According to PBEsol on HSE06 geometries, Cd on Sn's site in rutile SnO2 (space group P42/mnm) (charge 0, spin 1, about D2h symmetry, nucleus: Sn with 6 O at 2.06 Å, 3.72 Å from the atom with the most spin, mean of 4 alike) (remark: the isotropic part lacks core polarization) has an a<sub>iso</sub>(¹¹⁹Sn) of 10.3 MHz and an anisotropic part (A∥ − a)/2 of the ¹¹⁹Sn hyperfine interaction of -0.25 MHz.